Simulation summary

[SevenNet-l3i5 (machine-learned potential)] cubic ScNi2Pb (Fm-3m): frequency of the lowest Γ-point optical mode (negative values denote imaginary frequencies) = 115.1 cm⁻¹
[r²SCAN] greenockite (CdS), +2% uniaxial strain along [0001], other dimensions held: frequency of the lowest Γ-point optical mode (negative values denote imaginary frequencies) = 44.34 cm⁻¹, orientationally averaged electronic relative permittivity ε_r,∞ = 5.426, n_∞ (orientational average) = 2.329 [measured: unstrained CdS (P63mc): electronic permittivity = 5.32; unstrained CdS (greenockite, P63mc): refractive index = 2.506 (at 589 nm, anisotropic crystal)]
[PET-MAD-S 1.6 (machine-learned potential)] tetragonal InB3As2Sb2 (P-4m2): frequency of the lowest Γ-point optical mode (negative values denote imaginary frequencies) = 68.32 cm⁻¹
[HSE] Pb4ZnS3Se2 (R3m): frequency of the lowest Γ-point optical mode (negative values denote imaginary frequencies) = -39.54 cm⁻¹